Compound	Symmetry	Case	Functional	Remark	Lowest principal elastic dipole moment at charge 0 (positive sign: defect expands the lattice) [eV]	Intermediate principal elastic dipole component, charge 0 (sign convention: positive = expansive) [eV]	Largest eigenvalue of the defect force-dipole tensor at charge 0 (positive when the defect expands the lattice) [eV]
α-Al2O3	R-3c	Ge on Al's site next to Zn on Al's site, in its lowest form at each charge	r2SCAN	not checked against measurements	8.4	10.8	10.8